Calculated properties

DFT (r2SCAN) predicts that the gallium titanium vanadium oxide GaTiVO₆ in P4₂nm (remark: has imaginary modes; without LO-TO splitting) has a highest zone-center phonon frequency of 826 cm-1.
DFT (r2SCAN) gives Mg2CdZnO4 in I-42m (remark: without LO-TO splitting) a highest zone-center phonon frequency of 532 cm-1.